Simulation summary

At the ωB97M-V/C-PCM//B3LYP-D4 with no outer waters level, the reaction of [MoOF(OH)3]⁻ with HF in water to give [MoOF2(OH)2]⁻ and H2O (remark: not checked against measurements, and ωB97M-V/SMD's mean absolute error on binding constants is 8.1 log units) shows a log10 equilibrium constant (25 °C) of 7.1.
At the rev-vdW-DF2 on r2SCAN+rVV10 geometries level, a single Hf adatom on freestanding graphene with a four-atom hole (one C and its three neighbours) passivated by one H per rim atom (6 rim atoms) (remark: the same calculation in r2SCAN+rVV10 missed its lab check; a lower state that displaces an atom of the sheet isn't counted) shows a −ΔE_ads at the most stable site, relative to the free atom of 3.47 eV and a most favorable site energy, adatom on the perfect sheet as reference of -1.85 eV.
According to ωB97M-V/SMD//B3LYP-D4, the first intermediate in the aqueous cleavage of the Si-O bond of Si(OH)3-OSn(OH)3 (a cluster model of a silicate of Sn) by acid hydrolysis with H3O⁺ (3 further explicit waters, etchant at 1 mol/L, associative path; at this point: adduct) has a Wiberg bond index of the Si–O bond to the leaving group of 0.52, a q_IAO(central Si) of 1.90 e and an IAO partial charge of the leaving oxygen atom of -0.83 e.
According to r2SCAN-D4/SMD//B3LYP-D4, H3O⁺-promoted Si–N hydrolysis of the hydrogen-rich nitride or polysilazane cluster model SiH2(NH2)-NHSiH3 in water (explicit solvation by 3 further H2O, 1 mol dm⁻³ etchant, by an associative mechanism) (remark: this method missed its lab check; probably overstates the barrier, as another protonated group would leave first; rough, as its top isn't a saddle; ωB97M-V's Si-N barriers are far below those from measured etch rates) has a Gibbs energy of activation at 25 °C taken as the largest increase from the reactants or any preceding minimum of 25.7 kJ/mol and a per-bond log10 TST rate (rate in s⁻¹) for 1 M etchant at T = 25 °C of 8.3.
According to rev-vdW-DF2//r2SCAN+rVV10, MoF6 adsorbed on a full inhibitor layer of acetylacetone (enol) (bound by Hacac → C5H7O2* + H*; 0.7 per nm²) on amorphous SiO2 with 4.1 OH/nm² (1.45 nm² of surface per supercell) (remark: not checked against measurements; one patch of a glass that a learned potential made; the slab has a lower form) has a molecular E_ads, negative for exothermic adsorption of -0.59 eV.
At the HSE06 ΔSCF on r2SCAN geometries level, an O atom (neighbours Ga at 1.84 Å (which has 5 O), Ga at 1.88 Å (5 O), Ga at 1.95 Å (4 O); 2.47 Å from the defect) at an O vacancy holding one H (charge -1; as H on metal; the missing O was bonded to 3 Ga; nearest metals Ga at 2.1 Å, Ga at 2.2 Å, Ga at 2.3 Å, Ga at 3.1 Å and Ga at 3.7 Å) in amorphous In-Ga mixed oxide with a molar In-to-Ga ratio of 1:5 (remark: not checked against measurements; a learned potential made the glass; metals trap two of the electrons, and in HSE06 such forms are almost never as stable as charge +1; includes a lasting rearrangement of the glass; without the cell's charged background, about 0.2 eV higher per unit of positive charge) shows a ΔBE(O 1s) relative to the O mean in the defect-free film of -0.03 eV.
At the r2SCAN on r2SCAN+rVV10 geometries level, a surface Si atom (bonded to 4 Ni and Si, and to Cl of the adsorbate; 0.1 Å above the adsorbate-free surface's top heavy atom) beside reacted SiH2Cl2 (split into ClH2Si (on Ni and Si) and Cl (on Si)) on bare NiSi(010), in the setting Pnma, whose b is the shortest axis (coverage 0.89 per nm²) (remark: the thin slab distorts; the surface is metastable, as it has a lower form; other products may be lower) shows a net Bader charge of the silicon atom in the ground state of 0.84 e and a Bader charge on core-ionised Si, counting the hole's positive charge of 0.07 e.
At the r2SCAN on r2SCAN+rVV10 geometries level, a C atom (bonded to H, O and 2 C) of intact adsorbed iPrOH on am-Al2O3 with a surface F concentration of 7.2 at./nm² (adsorbed at an areal density of 0.90/nm²) (remark: one small patch, and a learned potential made the glass; the surface is metastable, as it has a lower form) shows a net Bader charge of the carbon atom in the ground state of 0.40 e, a Bader charge on core-ionised C, counting the hole's positive charge of -0.61 e and a number of electrons gained by the adsorbate on core-hole formation from Bader analysis, which overestimates the charge transfer of 0.08.
At the r2SCAN ΔSCF level, a Zn atom (neighbours O at 2.01, 2.06, 2.06, 2.13 and 2.18 Å; nearest metal Ga at 2.99 Å) in amorphous In-Ga-Zn oxide (In:Ga:Zn = 1:1:2) (defect-free, quenched sample 3) (remark: not checked against measurements; a learned potential made the glass) shows a ΔBE(Zn 2p) relative to the Zn mean in the defect-free film of 0.18 eV.
According to r2SCAN+rVV10, P42/nmc tetragonal Hf0.5Zr0.5O2 containing 6.25% germanium on the metal sites (coherent with the (111) plane of the polar phase at -1% biaxial strain, in its own most stable orientation, one SQS supercell (Hf15Zr15Ge2O64)) (remark: the tetragonal cell is distorted, and is tetragonal only on average) has an effective number of nearest neighbors of O of 3.1 and a mean interatomic distance from O to its bonded neighbors of 2.099 Å.
According to r2SCAN+rVV10//rev-vdW-DF2, the reaction TiNBr2* + H* → TiNBr* + HBr* on N/Ti-terminated TiN(100) (remark: the same calculation in rev-vdW-DF2 missed its lab check; freeing the products takes more than this barrier; only an estimate, as no saddle converged; a reactant or product has no intact minimum) has a reaction barrier referenced to the separately adsorbed reactants of 2.42 eV.
According to r2SCAN-D4//ωB97X-D3(BJ), the gas-phase dissociation Si(NMe2)(OMe) → Si(OMe) + NMe2 (remark: not checked against measurements) has a bond cleavage energy at 0 K of 3.73 eV.
According to r2SCAN, an O atom (bonded to 3 In and 1 Ga; 3.91 Å from the defect) at an O vacancy holding one H (charge -1; as H on metal; the missing O was bonded to 3 In and 1 Ga; nearest metals Ga at 2.0 Å, In at 2.3 Å, In at 2.3 Å, In at 2.8 Å and Zn at 3.5 Å) in a-In–Ga–Zn–O with cation ratio In:Ga:Zn = 3:2:1 (remark: not checked against measurements; a learned potential made the glass; it may ionize in a larger cell; metals trap two of the electrons, and in HSE06 such forms are almost never as stable as charge +1; includes a lasting rearrangement of the glass; without the cell's charged background, about 0.2 eV higher per unit of positive charge; with the core hole its sign may differ) has an O 1s XPS binding energy shift (initial-state approximation) referenced to the mean of all O sites in the defect-free film of 0.28 eV and an initial-state O 1s core-level binding energy shift relative to the same atom in the defect-free structure of 0.09 eV.
At the rev-vdW-DF2 level, SiHI(ads) → SiI(ads) + H(ads) on Si-terminated C54-phase TiSi2(111) shows a Si-H separation at the saddle point for the dissociating bond of 2.07 Å, a magnitude of the imaginary vibrational wavenumber at the saddle point, slab kept rigid of 525 cm-1, a transition-state net Bader charge of the adsorbate of -0.63 e and a ΔZPE‡ (forward) of -0.07 eV.
According to r2SCAN+rVV10 on rev-vdW-DF2 geometries, an ordered monolayer of the amine C4H11N (R-NH2 → RNH2*, R = butyl) on bare monoclinic HfO2(001) (remark: not checked against measurements; a small difference, which magnifies errors; at one density or more, includes a rearrangement of the surface) has an incremental reaction energy per added molecule (2.53 → 3.79 nm⁻², negative if exothermic) of -1.5 eV.
According to a collision-limit estimate on ωB97M(2)//PBE0-D3(BJ), the gas-phase reaction B(tBu)Cl2 → BCl2 + tBu (remark: not checked against measurements) has a maximum possible log10 k∞ at 200 °C, k∞ in s⁻¹ of -25.6, a maximum possible log10 k∞ at 300 °C, k∞ in s⁻¹ of -17.7 and a maximum possible log10 k∞ at 400 °C, k∞ in s⁻¹ of -12.2.
At the r2SCAN+rVV10 level, wurtzite Zn0.67Mg0.33O with Ca on 4.17% of the cation sites (stress-free, one quasi-random Zn30Mg16Ca2O48 cell, single domain) shows a clamped-ion piezoelectric stress constant e33 of -0.47 C/m², an internal-strain term of e33 of 2.02 C/m² and a clamped-ion elastic stiffness constant c33 of 282 GPa.
At the r2SCAN on r2SCAN+rVV10 geometries level, a surface Ir atom (bonded to 9 Ir, and to C of the adsorbate; 0.1 Å above the adsorbate-free surface's top heavy atom; one of 3 alike) beside intact adsorbed Pt(MeCp)Me3 on bare Ir(111) (coverage 0.98 per nm²) shows a net Bader charge of the iridium atom in the ground state of 0.04 e, a Bader charge on core-ionised Ir, counting the hole's positive charge of -0.13 e and a highest minus lowest initial-state Ir 4f7/2 core-level shift (CLS) among like atoms of 0.07 eV.
According to rev-vdW-DF2, the transfer of one hydrogen atom from adsorbed Mo(NH2)F5 to the Mo/N-terminated β-Mo2N(001) surface to leave adsorbed Mo(NH)F5 has a N-H separation at the saddle point for the dissociating bond of 1.40 Å, a magnitude of the imaginary vibrational wavenumber at the saddle point, slab kept rigid of 1319 cm-1, a transition-state net Bader charge of the adsorbate of -1.59 e and a ΔZPE‡ (forward) of -0.20 eV.
At the rev-vdW-DF2 level, the dissociation of adsorbed SiIN(CH3)2 into adsorbed N(CH3)2 and SiI on the Si-terminated NbSi2(10-12) surface (remark: not checked against measurements; a pose with a barely broken bond is lower) shows a ΔEr (each adsorbed species calculated separately) of -0.36 eV.
At the ωB97M-V/SMD//B3LYP-D4 level, the aqueous cleavage of the Si-O bond of Si(OH)2F-OSi(OH)3 (a cluster model of SiO2) by water (helped by H2PO4⁻) (3 further explicit waters, etchant at 1 mol/L, associative path) (remark: this method missed its lab check) shows a ΔGRC relative to isolated reactants (T = 25 °C) of -16.9 kJ/mol, a ΔG_TS1 relative to the sum of the isolated reactants (Si–O bond making, T = 25 °C) of 23.3 kJ/mol, a ΔG for forming the first intermediate, an adduct, from the separate reactants at 25 °C of 11.9 kJ/mol, a ΔG(separated reactants → adduct Int2) at 25 °C of 24.6 kJ/mol, a TS3 free energy referenced to the free reactants (H transfer, 25 °C) of 43.3 kJ/mol and a Gibbs energy of the third reaction intermediate (adduct) minus the summed Gibbs energies of the individual reactants at 25 °C of 37.0 kJ/mol.
At the ωB97M-V/SMD//B3LYP-D4 level, the Si-N cleavage reaction in the SiN_x wet etch by aqueous HF (model cluster Si(NH2)2F-NHSiH3) (explicit solvation by 6 further H2O, 1 mol dm⁻³ etchant, by an associative mechanism) (remark: this method missed its lab check; the change with temperature is unreliable; probably overstates the barrier, as another protonated group would leave first; ωB97M-V's Si-N barriers are far below those from measured etch rates) shows a Gibbs energy of activation at 80 °C taken as the largest increase from the reactants or any preceding minimum of 52.9 kJ/mol and a per-bond log10 TST rate (rate in s⁻¹) for 1 M etchant at T = 80 °C of 5.0.
According to ωB97M-V//ωB97X-D3(BJ), the gas-phase dissociation TiHCl2⁻ → TiCl2 + H⁻ (remark: not checked against measurements) has a ΔE_diss(0 K) of 3.55 eV.
At the rev-vdW-DF2//r2SCAN+rVV10 level, the reaction HfI4 → HfI3* + I* at a full inhibitor layer of acetylacetone (enol) (bound by Hacac → C5H7O2* + ½ H2; 2.7 per nm²), less one molecule per cell, on clean (110) facet of W (1.48 nm² of surface per supercell) (remark: not checked against measurements) shows a TS energy relative to separated reactants of -2.53 eV, an activation barrier from the adsorbed state of 0.69 eV, a TS energy on the inhibited surface relative to that on the uninhibited surface, each at its best site of 2.17 eV and a reaction energy from the separated reactants to the adsorbed products of -2.66 eV.